Relaxed structures from a DFT study of these cases:
- interstitial B in TiSi (Pnma)
- interstitial B next to a vacancy of Ti in TiSi (Pnma)
- B on Si's site in TiSi (Pnma)
- the rearranged defect that replaces one Ti with B in TiSi (Pnma)

They can include metastable forms and reference structures, such as a clean host or a free molecule. Learned potentials proposed many of the starting structures, and made any amorphous part.

A periodic cell (BSi96Ti96), relaxed in r2SCAN:
193
Lattice="0 -10.8938 9.9812 0 10.8938 9.9812 -13.0156 0 -9.9812" pbc="T T T"
Si -12.734 -2.727 -6.763
Ti -10.912 -0.915 -6.843
Si -12.724 0.908 -6.765
Si -9.467 0.908 -5.737
Ti -11.874 -2.716 -4.352
Ti -11.868 0.908 -4.355
Ti -11.874 4.532 -4.352
Si -10.046 -0.903 -4.275
Si -10.046 2.718 -4.275
Si -6.792 -0.904 -3.219
Ti -8.619 -2.714 -3.136
Ti -8.616 0.908 -3.14
Ti -10.925 -4.508 -1.861
Ti -10.909 -0.902 -1.859
Ti -4.393 -0.903 -1.856
Ti -10.909 2.718 -1.859
Ti -10.925 6.323 -1.861
Si -12.734 -6.348 -1.775
Si -12.741 -2.713 -1.776
Si -6.219 -2.712 -1.773
Si -12.735 0.908 -1.773
Si -6.219 0.908 -1.774
Si -12.741 4.528 -1.776
Si -12.734 8.163 -1.775
Si -9.545 -6.293 -0.725
Si -9.478 -2.711 -0.721
Si -9.476 0.908 -0.724
Si -2.96 0.908 -0.722
Si -9.478 4.527 -0.721
Ti -7.657 -4.539 -0.644
Ti -7.652 -0.904 -0.639
Ti -7.652 2.719 -0.639
Ti -11.84 -9.986 0.645
Ti -11.888 -6.336 0.643
Ti -11.881 -2.709 0.638
Ti -5.358 -2.718 0.638
Ti -11.877 0.908 0.64
Ti -5.36 0.908 0.64
Ti -11.881 4.525 0.638
Ti -5.358 4.534 0.638
Ti -11.888 8.152 0.643
Si -10.07 -8.126 0.727
Si -10.066 -4.51 0.735
Si -10.051 -0.901 0.725
Si -3.535 -0.905 0.722
Si -10.051 2.717 0.725
Si -3.535 2.72 0.722
Si -10.066 6.326 0.735
Si -6.793 -4.528 1.771
Si -6.792 -0.904 1.773
Si -0.282 -0.907 1.774
Si -6.792 2.72 1.773
Si -6.793 6.344 1.771
Ti -8.625 -6.334 1.854
Ti -8.617 -2.714 1.859
Ti -2.106 -2.721 1.856
Ti -8.617 0.908 1.861
Ti -2.106 0.908 1.857
Ti -8.617 4.529 1.859
Ti -8.625 8.15 1.854
Ti -10.912 -8.163 3.138
Ti -10.916 -4.532 3.144
Ti -4.392 -4.533 3.131
Ti -10.904 -0.904 3.144
Ti -4.398 -0.908 3.133
Ti -10.904 2.72 3.144
Ti -4.398 2.723 3.133
Ti -10.916 6.347 3.144
Ti -4.392 6.348 3.131
Si -12.734 -6.351 3.218
Si -6.214 -6.337 3.227
Si -12.732 -2.717 3.22
Si -6.221 -2.721 3.213
Si -12.728 0.908 3.224
Si -6.22 0.908 3.221
Si -12.732 4.532 3.22
Si -6.221 4.537 3.213
Si -6.214 8.153 3.227
Ti -7.651 -8.165 4.348
Si -9.478 -6.353 4.266
Si -2.966 -6.358 4.266
Ti -7.656 -4.536 4.347
Ti -1.146 -4.543 4.349
Si -9.475 -2.722 4.275
Si -2.964 -2.722 4.267
Ti -1.147 -0.904 4.348
Si -9.468 0.908 4.281
Si -2.972 0.908 4.268
Ti -1.147 2.72 4.348
Si -9.475 4.538 4.275
Si -2.964 4.538 4.267
Ti -7.656 6.352 4.347
Si -9.478 8.169 4.266
Ti -7.651 9.98 4.348
Ti -7.648 -0.91 4.355
Ti -7.648 2.726 4.355
Ti -5.364 -9.986 5.624
Ti -5.355 -6.364 5.631
Ti -11.869 -2.723 5.634
Ti -5.356 -2.735 5.618
Ti -11.862 0.908 5.638
Ti -5.381 0.908 5.64
Ti -11.869 4.539 5.634
Ti -5.356 4.551 5.618
Ti -5.355 8.18 5.631
Si -3.536 -8.174 5.713
Si -10.052 -4.546 5.713
Si -3.533 -4.543 5.706
Si -10.031 -0.908 5.728
Si -3.546 -0.907 5.708
Si -10.031 2.723 5.728
Si -3.546 2.723 5.708
Si -10.052 6.361 5.713
Si -3.533 6.359 5.706
Si -6.789 -4.563 6.75
Si -6.789 6.379 6.75
Si -6.792 -8.175 6.762
Ti -8.619 -6.364 6.845
Ti -2.105 -6.358 6.845
Si -0.29 -4.535 6.761
Ti -2.112 -2.72 6.844
Si -6.792 -0.946 6.768
Si -0.292 -0.902 6.761
Ti -2.12 0.908 6.846
Si -0.292 2.718 6.761
Si -6.792 2.761 6.768
Ti -2.112 4.536 6.844
Si -0.29 6.35 6.761
Ti -2.105 8.174 6.845
Ti -8.613 -2.751 6.853
Ti -8.591 0.908 6.888
Ti -8.613 4.567 6.853
Ti -4.393 -8.175 8.125
Ti -4.375 -4.569 8.118
Ti -10.905 -0.921 8.135
Ti -4.391 -0.916 8.121
Ti -10.905 2.737 8.135
Ti -4.391 2.732 8.121
Ti -4.375 6.385 8.118
Si -6.219 -6.366 8.208
Si -6.163 -2.784 8.174
Si -12.715 0.908 8.217
Si -6.207 0.908 8.19
Si -6.163 4.6 8.174
Ti -1.137 -8.173 9.342
Si -2.955 -6.365 9.261
Ti -7.657 -4.539 9.337
Ti -1.145 -4.536 9.34
Si -9.545 -2.785 9.256
Si -2.966 -2.73 9.258
Ti -1.15 -0.906 9.344
Si -9.497 0.908 9.257
Si -2.966 0.908 9.26
Ti -1.15 2.722 9.344
Si -2.966 4.545 9.258
Ti -1.145 6.352 9.34
Si -2.955 8.181 9.261
Ti -1.137 9.989 9.342
Ti -7.653 -1.152 9.35
Ti -7.653 2.968 9.35
B -7.552 0.908 9.651
Ti -5.357 -2.745 10.616
Ti -5.409 0.908 10.602
Ti -5.357 4.561 10.616
Si -3.532 -4.547 10.7
Si -10.07 -0.952 10.708
Si -3.554 -0.909 10.698
Si -3.554 2.724 10.698
Si -3.532 6.363 10.7
Si -0.282 -8.172 11.756
Ti -2.106 -6.357 11.837
Si -0.293 -4.529 11.759
Ti -2.114 -2.718 11.835
Si -6.78 -0.948 11.778
Si -0.292 -0.902 11.759
Ti -8.593 0.908 11.785
Ti -2.121 0.908 11.837
Si -0.292 2.718 11.759
Si -6.78 2.764 11.778
Ti -2.114 4.534 11.835
Si -0.293 6.345 11.759
Ti -4.399 -0.91 13.117
Ti -4.399 2.726 13.117
Si -6.228 0.908 13.184
Si -2.966 -2.72 14.247
Si -2.969 0.908 14.249
Ti -1.146 -4.535 14.33
Ti -1.143 -0.904 14.336
Ti -1.143 2.72 14.336
Si -3.536 -0.904 15.694
Si -0.28 -0.907 16.75
Si -0.28 2.722 16.75
Ti -2.103 0.908 16.829

A periodic cell (BSi96Ti96), relaxed in r2SCAN:
193
Lattice="0 -10.8938 9.9812 0 10.8938 9.9812 -13.0156 0 -9.9812" pbc="T T T"
Si -12.74 -2.727 -6.768
Ti -10.941 -0.876 -6.84
Si -12.811 0.908 -6.769
Si -9.435 0.908 -5.706
Ti -11.865 -2.712 -4.359
Ti -11.866 0.908 -4.373
Ti -11.865 4.527 -4.359
Si -10.033 -0.902 -4.267
Si -10.033 2.717 -4.267
Si -6.788 -0.907 -3.216
Ti -8.614 -2.721 -3.136
Ti -8.61 0.908 -3.123
Ti -10.904 -4.54 -1.859
Ti -10.902 -0.907 -1.858
Ti -4.403 -0.912 -1.859
Ti -10.902 2.723 -1.858
Ti -10.904 6.356 -1.859
Si -12.732 -6.354 -1.777
Si -12.724 -2.723 -1.776
Si -6.225 -2.726 -1.77
Si -12.722 0.908 -1.777
Si -6.22 0.908 -1.768
Si -12.724 4.538 -1.776
Si -12.732 8.169 -1.777
Si -9.479 -6.36 -0.719
Si -9.477 -2.727 -0.72
Si -9.476 0.908 -0.718
Si -2.985 0.908 -0.726
Si -9.477 4.543 -0.72
Ti -7.656 -4.54 -0.637
Ti -7.654 -0.908 -0.638
Ti -7.654 2.724 -0.638
Ti -12.091 -9.986 0.552
Ti -11.872 -6.377 0.639
Ti -11.866 -2.732 0.637
Ti -5.367 -2.725 0.643
Ti -11.868 0.908 0.637
Ti -5.371 0.908 0.644
Ti -11.866 4.548 0.637
Ti -5.367 4.541 0.643
Ti -11.872 8.193 0.639
Si -10.059 -8.234 0.74
Si -10.047 -4.555 0.723
Si -10.048 -0.911 0.722
Si -3.553 -0.913 0.717
Si -10.048 2.726 0.722
Si -3.553 2.728 0.717
Si -10.047 6.37 0.723
B -10.438 -9.986 1.822
Ti -8.6 -6.374 1.847
Si -6.795 -4.538 1.776
Si -6.8 -0.909 1.777
Si -0.341 -0.927 1.774
Si -6.8 2.724 1.777
Si -6.795 6.353 1.776
Ti -8.6 8.19 1.847
Ti -8.62 -2.729 1.856
Ti -2.126 -2.733 1.858
Ti -8.621 0.908 1.858
Ti -2.154 0.908 1.858
Ti -8.62 4.544 1.856
Ti -10.941 -8.203 3.141
Ti -10.906 -4.545 3.134
Ti -4.394 -4.531 3.134
Ti -10.908 -0.909 3.135
Ti -4.405 -0.908 3.138
Ti -10.908 2.725 3.135
Ti -4.405 2.723 3.138
Ti -4.394 6.346 3.134
Ti -10.906 6.361 3.134
Si -12.74 -6.351 3.213
Si -6.203 -6.338 3.23
Si -12.727 -2.729 3.213
Si -6.227 -2.722 3.221
Si -12.732 0.908 3.206
Si -6.228 0.908 3.222
Si -12.727 4.545 3.213
Si -6.227 4.538 3.221
Si -6.203 8.154 3.23
Ti -7.624 -8.177 4.343
Si -9.469 -6.367 4.259
Si -2.959 -6.341 4.272
Ti -1.144 -4.536 4.35
Si -9.478 -2.724 4.271
Si -2.975 -2.72 4.274
Si -9.483 0.908 4.27
Si -2.98 0.908 4.278
Si -9.478 4.54 4.271
Si -2.975 4.535 4.274
Si -9.469 8.183 4.259
Ti -7.624 9.993 4.343
Ti -7.654 -4.54 4.351
Ti -7.658 -0.906 4.359
Ti -1.16 -0.915 4.36
Ti -7.658 2.721 4.359
Ti -1.16 2.731 4.36
Ti -7.654 6.355 4.351
Ti -5.339 -9.986 5.65
Ti -5.354 -6.35 5.64
Ti -11.868 -2.735 5.626
Ti -5.369 -2.721 5.636
Ti -11.88 0.908 5.616
Ti -5.372 0.908 5.638
Ti -5.369 4.537 5.636
Ti -11.868 4.55 5.626
Ti -5.354 8.165 5.64
Si -3.53 -8.162 5.71
Si -10.044 -4.547 5.708
Si -3.541 -4.531 5.715
Si -10.058 -0.909 5.721
Si -3.55 -0.906 5.72
Si -10.058 2.724 5.721
Si -3.55 2.722 5.72
Si -3.541 6.346 5.715
Si -10.044 6.363 5.708
Si -6.788 -8.171 6.765
Ti -8.614 -6.357 6.845
Ti -2.111 -6.342 6.846
Si -6.797 -4.537 6.766
Si -0.282 -4.533 6.76
Ti -8.622 -2.724 6.849
Ti -2.106 -2.718 6.844
Si -6.799 -0.908 6.776
Si -0.281 -0.904 6.762
Ti -8.614 0.908 6.83
Ti -2.109 0.908 6.846
Si -6.799 2.724 6.776
Si -0.281 2.719 6.762
Ti -8.622 4.54 6.849
Ti -2.106 4.533 6.844
Si -0.282 6.348 6.76
Si -6.797 6.353 6.766
Ti -2.111 8.158 6.846
Ti -4.403 -8.166 8.122
Ti -4.403 -4.535 8.126
Ti -10.923 -0.892 8.149
Ti -4.402 -0.907 8.134
Si -12.775 0.908 8.127
Ti -10.923 2.708 8.149
Ti -4.402 2.723 8.134
Ti -4.403 6.35 8.126
Si -6.225 -6.352 8.211
Si -6.229 -2.721 8.215
Si -6.226 0.908 8.218
Si -6.229 4.537 8.215
Si -9.465 0.908 9.226
Ti -1.172 -8.163 9.319
Si -2.978 -6.349 9.256
Ti -7.656 -4.538 9.344
Ti -1.144 -4.54 9.337
Si -9.479 -2.718 9.262
Si -2.962 -2.724 9.255
Ti -1.139 -0.908 9.335
Si -2.961 0.908 9.259
Ti -1.139 2.724 9.335
Si -2.962 4.54 9.255
Ti -1.144 6.356 9.337
Si -2.978 8.164 9.256
Ti -1.172 9.978 9.319
Ti -7.657 -0.9 9.378
Ti -7.657 2.715 9.378
Ti -5.346 -2.744 10.619
Ti -5.333 0.908 10.623
Ti -5.346 4.559 10.619
Si -3.537 -4.54 10.7
Si -3.525 -0.914 10.7
Si -10.059 -0.844 10.721
Si -3.525 2.729 10.7
Si -3.537 6.356 10.7
Si -0.283 -4.544 11.748
Si -0.281 -0.912 11.747
Si -0.281 2.728 11.747
Si -0.283 6.36 11.748
Si -0.341 -8.151 11.755
Ti -2.126 -6.345 11.839
Ti -2.103 -2.731 11.835
Si -6.708 -0.946 11.769
Ti -2.102 0.908 11.833
Si -6.708 2.761 11.769
Ti -2.103 4.546 11.835
Ti -8.376 0.908 11.886
Ti -4.36 -0.926 13.12
Ti -4.36 2.742 13.12
Si -6.139 0.908 13.216
Ti -1.144 -4.542 14.331
Si -2.959 -2.737 14.253
Ti -1.144 -0.913 14.318
Si -2.956 0.908 14.25
Ti -1.144 2.728 14.318
Si -3.53 -0.916 15.691
Si -0.296 -0.925 16.72
Si -0.296 2.741 16.72
Ti -2.115 0.908 16.818

A periodic cell (BSi96Ti95), relaxed in r2SCAN:
192
Lattice="0 -10.8938 9.9812 0 10.8938 9.9812 -13.0156 0 -9.9812" pbc="T T T"
Si -12.746 -2.737 -6.766
Ti -10.952 -0.91 -6.834
Si -12.797 0.908 -6.752
Si -9.401 0.908 -5.889
Ti -11.875 0.908 -4.358
Ti -11.862 -2.717 -4.35
Si -10.037 -0.875 -4.309
Si -10.037 2.69 -4.309
Ti -11.862 4.532 -4.35
Si -6.787 -0.904 -3.208
Ti -8.619 -2.71 -3.145
Ti -8.615 0.908 -3.133
Ti -10.906 -4.529 -1.86
Ti -10.902 -0.904 -1.869
Ti -4.398 -0.91 -1.854
Ti -10.902 2.72 -1.869
Ti -10.906 6.345 -1.86
Si -12.72 -6.353 -1.765
Si -12.729 -2.719 -1.774
Si -6.223 -2.725 -1.773
Si -12.727 0.908 -1.777
Si -6.217 0.908 -1.769
Si -12.729 4.535 -1.774
Si -12.72 8.169 -1.765
Si -9.489 -6.353 -0.709
Si -9.475 -2.719 -0.726
Si -9.474 0.908 -0.723
Si -2.971 0.908 -0.722
Si -9.475 4.534 -0.726
Ti -7.657 -4.541 -0.639
Ti -7.651 -0.906 -0.64
Ti -7.651 2.722 -0.64
Ti -11.909 -9.986 0.628
Ti -11.869 -2.723 0.638
Ti -5.359 -2.719 0.639
Ti -11.87 0.908 0.639
Ti -5.363 0.908 0.642
Ti -11.869 4.539 0.638
Ti -5.359 4.535 0.639
Ti -11.836 -6.398 0.651
Si -10.056 -4.536 0.716
Si -10.047 -0.907 0.719
Si -3.542 -0.91 0.721
Si -10.047 2.723 0.719
Si -3.542 2.725 0.721
Si -10.056 6.351 0.716
Ti -11.836 8.213 0.651
Si -9.92 -8.255 0.813
Ti -8.607 -6.312 1.846
Si -6.778 -4.53 1.769
Si -6.795 -0.907 1.775
Si -0.3 -0.913 1.771
Si -6.795 2.722 1.775
Si -6.778 6.346 1.769
Ti -8.607 8.128 1.846
Ti -8.616 -2.727 1.854
Ti -2.113 -2.729 1.853
Ti -8.619 0.908 1.857
Ti -2.128 0.908 1.856
Ti -8.616 4.542 1.854
B -10.193 -9.986 2.115
Ti -10.952 -8.168 3.147
Ti -10.908 -4.535 3.136
Ti -4.398 -4.54 3.136
Ti -10.906 -0.908 3.137
Ti -4.399 -0.908 3.137
Ti -10.906 2.724 3.137
Ti -4.399 2.723 3.137
Ti -10.908 6.351 3.136
Ti -4.398 6.356 3.136
Si -6.221 -6.368 3.186
Si -12.746 -6.341 3.215
Si -12.729 -2.725 3.215
Si -6.221 -2.722 3.219
Si -12.73 0.908 3.218
Si -6.223 0.908 3.22
Si -12.729 4.54 3.215
Si -6.221 4.537 3.219
Si -6.221 8.183 3.186
Si -9.473 -6.356 4.258
Si -2.972 -6.361 4.265
Ti -7.648 -4.544 4.344
Si -9.474 -2.722 4.274
Si -2.971 -2.728 4.27
Si -9.48 0.908 4.273
Si -2.971 0.908 4.275
Si -9.474 4.538 4.274
Si -2.971 4.544 4.27
Ti -7.648 6.36 4.344
Si -9.473 8.172 4.258
Ti -7.628 -8.146 4.382
Ti -1.148 -4.549 4.351
Ti -7.654 -0.907 4.355
Ti -1.153 -0.918 4.355
Ti -7.654 2.722 4.355
Ti -1.153 2.734 4.355
Ti -7.628 9.961 4.382
Ti -5.362 -9.986 5.624
Ti -5.371 -6.361 5.62
Ti -11.868 -2.729 5.633
Ti -5.363 -2.728 5.63
Ti -11.873 0.908 5.632
Ti -5.363 0.908 5.634
Ti -11.868 4.544 5.633
Ti -5.363 4.543 5.63
Ti -5.371 8.177 5.62
Si -3.538 -8.172 5.714
Si -10.041 -4.543 5.712
Si -3.543 -4.544 5.712
Si -10.053 -0.908 5.729
Si -3.544 -0.91 5.715
Si -10.053 2.724 5.729
Si -3.544 2.725 5.715
Si -10.041 6.359 5.712
Si -3.543 6.36 5.712
Si -6.787 -8.174 6.774
Ti -8.619 -6.368 6.837
Ti -2.106 -6.355 6.846
Si -6.797 -4.542 6.762
Si -0.282 -4.538 6.765
Ti -2.11 -2.725 6.846
Si -6.79 -0.909 6.767
Si -0.286 -0.906 6.763
Ti -8.61 0.908 6.83
Si -6.79 2.724 6.767
Si -0.286 2.722 6.763
Ti -2.11 4.541 6.846
Si -6.797 6.358 6.762
Si -0.282 6.353 6.765
Ti -2.106 8.17 6.846
Ti -8.617 -2.722 6.855
Ti -2.113 0.908 6.851
Ti -8.617 4.538 6.855
Ti -4.398 -8.168 8.127
Ti -4.399 -4.539 8.126
Ti -4.401 -0.906 8.129
Ti -4.401 2.722 8.129
Ti -4.399 6.355 8.126
Si -6.223 -6.353 8.208
Si -6.218 -2.73 8.207
Ti -10.906 -0.885 8.175
Si -12.743 0.908 8.197
Si -6.228 0.908 8.223
Ti -10.906 2.701 8.175
Si -6.218 4.545 8.207
Si -9.417 0.908 9.245
Ti -1.152 -8.166 9.34
Si -2.97 -6.351 9.259
Ti -7.657 -4.537 9.342
Ti -1.148 -4.537 9.337
Si -9.489 -2.725 9.273
Si -2.97 -2.721 9.261
Ti -7.65 -0.938 9.328
Ti -1.147 -0.905 9.34
Si -2.972 0.908 9.266
Ti -1.147 2.72 9.34
Ti -7.65 2.753 9.328
Si -2.97 4.536 9.261
Ti -1.148 6.352 9.337
Si -2.97 8.167 9.259
Ti -1.152 9.982 9.34
Ti -5.364 -2.714 10.628
Ti -5.359 0.908 10.632
Ti -5.364 4.53 10.628
Si -3.544 -4.534 10.702
Si -3.545 -0.907 10.71
Si -3.545 2.722 10.71
Si -3.544 6.35 10.702
Si -9.92 -0.823 10.794
Si -0.278 -4.543 11.742
Si -0.278 6.359 11.742
Si -0.3 -8.165 11.752
Ti -2.113 -6.35 11.835
Ti -2.106 -2.724 11.836
Si -6.899 -0.866 11.766
Si -0.285 -0.907 11.755
Ti -2.112 0.908 11.838
Si -6.899 2.681 11.766
Si -0.285 2.723 11.755
Ti -2.106 4.539 11.836
Ti -4.4 -0.895 13.118
Ti -4.4 2.71 13.118
Si -6.279 0.908 13.199
Si -2.972 -2.717 14.246
Ti -1.148 -4.529 14.332
Ti -1.141 -0.909 14.334
Si -2.962 0.908 14.25
Ti -1.141 2.725 14.334
Si -3.538 -0.906 15.695
Si -0.28 -0.914 16.748
Si -0.28 2.73 16.748
Ti -2.102 0.908 16.831

A periodic cell (BSi96Ti95), relaxed in r2SCAN:
192
Lattice="0 -10.8938 9.9812 0 10.8938 9.9812 -13.0156 0 -9.9812" pbc="T T T"
Si -12.742 -2.734 -6.761
Ti -10.947 -0.932 -6.816
Si -12.735 0.903 -6.782
Si -9.382 0.902 -5.933
Ti -11.864 -2.719 -4.354
Ti -11.855 0.91 -4.373
Ti -11.866 4.535 -4.351
Si -10.036 -0.882 -4.288
Si -10.028 2.696 -4.302
Si -6.787 -0.909 -3.208
Ti -8.607 0.912 -3.165
Ti -8.617 -2.72 -3.138
Ti -10.905 -4.543 -1.854
Ti -10.903 -0.909 -1.862
Ti -4.399 -0.909 -1.854
Ti -10.897 2.724 -1.873
Ti -10.911 6.35 -1.85
Si -12.721 -6.359 -1.771
Si -12.727 -2.723 -1.778
Si -6.223 -2.729 -1.77
Si -12.722 0.909 -1.78
Si -6.222 0.909 -1.768
Si -12.73 4.533 -1.775
Si -12.733 8.167 -1.771
Si -9.486 -6.362 -0.694
Si -9.476 -2.719 -0.725
Si -9.47 0.91 -0.736
Si -2.97 0.908 -0.723
Si -9.476 4.54 -0.723
Ti -7.66 -4.542 -0.635
Ti -7.651 -0.908 -0.641
Ti -7.651 2.727 -0.637
Ti -11.906 -10.004 0.621
Ti -11.86 -6.375 0.648
Ti -11.876 -2.713 0.637
Ti -5.359 -2.711 0.639
Ti -11.87 0.911 0.636
Ti -5.362 0.91 0.643
Ti -11.872 4.537 0.637
Ti -5.36 4.539 0.643
Ti -11.866 8.179 0.64
Si -10.071 -4.518 0.715
Si -10.046 -0.901 0.717
Si -3.538 -0.908 0.721
Si -10.047 2.723 0.716
Si -3.538 2.724 0.723
Si -10.056 6.353 0.722
Si -10.014 -8.223 0.771
Si -6.767 -4.511 1.773
Si -6.795 -0.903 1.775
Si -0.295 -0.921 1.774
Si -6.793 2.725 1.776
Si -6.785 6.353 1.773
Ti -8.606 -6.259 1.86
Ti -8.617 -2.726 1.857
Ti -2.118 -2.731 1.855
Ti -8.616 0.913 1.853
Ti -2.116 0.903 1.856
Ti -8.616 4.541 1.854
Ti -8.617 8.141 1.859
B -8.825 -8.462 2.441
Ti -10.918 -8.142 3.126
Ti -10.911 -4.539 3.136
Ti -4.396 -4.537 3.137
Ti -10.906 -0.91 3.133
Ti -4.397 -0.905 3.135
Ti -10.906 2.726 3.133
Ti -4.397 2.725 3.136
Ti -10.912 6.353 3.138
Ti -4.397 6.351 3.138
Si -12.744 -6.346 3.211
Si -6.207 -6.345 3.205
Si -12.731 -2.722 3.214
Si -6.215 -2.714 3.226
Si -12.729 0.908 3.216
Si -6.222 0.91 3.221
Si -12.732 4.537 3.215
Si -6.221 4.54 3.22
Si -6.221 8.184 3.191
Si -2.976 -6.363 4.266
Si -9.487 -6.325 4.298
Ti -7.646 -4.542 4.349
Ti -1.15 -4.546 4.35
Si -9.477 -2.722 4.276
Si -2.967 -2.724 4.271
Ti -1.149 -0.91 4.35
Si -9.477 0.908 4.267
Si -2.967 0.91 4.272
Si -9.474 4.539 4.272
Si -2.966 4.538 4.272
Ti -7.649 6.361 4.35
Si -9.478 8.167 4.266
Ti -7.628 -8.14 4.351
Ti -7.654 -0.907 4.354
Ti -7.653 2.725 4.354
Ti -1.14 2.721 4.351
Ti -7.644 9.955 4.381
Ti -5.351 -9.99 5.641
Ti -5.361 -6.349 5.633
Ti -11.877 -2.72 5.63
Ti -5.358 -2.723 5.635
Ti -11.874 0.908 5.628
Ti -5.361 0.908 5.634
Ti -11.869 4.539 5.629
Ti -5.364 4.538 5.634
Ti -5.367 8.167 5.626
Si -3.541 -8.172 5.714
Si -10.052 -4.525 5.73
Si -3.536 -4.54 5.713
Si -10.053 -0.907 5.715
Si -3.537 -0.907 5.714
Si -10.05 2.722 5.714
Si -3.541 2.723 5.715
Si -10.044 6.355 5.715
Si -3.542 6.352 5.716
Si -6.785 -8.166 6.774
Ti -8.617 -6.354 6.845
Ti -2.107 -6.358 6.846
Si -6.797 -4.534 6.766
Si -0.282 -4.541 6.763
Ti -2.104 -2.723 6.845
Si -6.792 -0.906 6.766
Si -0.279 -0.904 6.758
Ti -8.624 0.905 6.845
Ti -2.107 0.909 6.848
Si -6.796 2.718 6.768
Si -0.28 2.719 6.758
Ti -2.109 4.535 6.849
Si -6.799 6.35 6.767
Si -0.286 6.351 6.765
Ti -2.109 8.165 6.848
Ti -8.62 -2.714 6.863
Ti -8.623 4.532 6.861
Ti -4.4 -8.168 8.127
Ti -4.398 -4.54 8.126
Ti -10.916 -0.905 8.129
Ti -4.398 -0.906 8.128
Ti -10.901 2.706 8.13
Ti -4.403 2.717 8.128
Ti -4.403 6.347 8.129
Si -6.224 -6.347 8.213
Si -6.217 -2.725 8.211
Si -12.731 0.906 8.2
Si -6.227 0.903 8.225
Si -6.231 4.533 8.214
Ti -1.142 -8.175 9.338
Si -2.966 -6.354 9.261
Ti -7.662 -4.527 9.345
Ti -1.145 -4.54 9.338
Si -9.504 -2.706 9.286
Si -2.966 -2.722 9.259
Ti -7.652 -0.935 9.322
Ti -1.143 -0.905 9.337
Si -9.458 0.886 9.268
Si -2.97 0.908 9.266
Ti -7.659 2.722 9.338
Ti -1.148 2.72 9.339
Si -2.977 4.531 9.264
Ti -1.152 6.347 9.339
Si -2.97 8.166 9.261
Ti -1.145 9.989 9.341
Ti -5.364 -2.708 10.631
Ti -5.354 0.887 10.635
Ti -5.389 4.525 10.633
Si -3.544 -4.533 10.701
Si -3.536 -0.911 10.705
Si -3.556 2.72 10.715
Si -3.551 6.347 10.703
Si -9.963 -0.841 10.782
Si -0.304 -8.171 11.748
Si -0.283 -4.538 11.747
Si -0.288 6.353 11.748
Ti -2.116 -6.347 11.837
Ti -2.105 -2.724 11.836
Si -6.911 -0.853 11.772
Si -0.287 -0.904 11.753
Ti -2.112 0.908 11.838
Si -6.855 2.661 11.77
Si -0.288 2.722 11.753
Ti -2.112 4.535 11.836
Ti -4.376 -0.922 13.118
Ti -4.429 2.702 13.123
Si -6.217 0.855 13.229
Ti -1.145 -4.537 14.333
Si -2.965 -2.728 14.253
Ti -1.142 -0.91 14.333
Si -2.964 0.906 14.252
Ti -1.144 2.722 14.332
Si -3.536 -0.913 15.696
Si -0.288 -0.91 16.746
Si -0.283 2.724 16.745
Ti -2.108 0.908 16.827
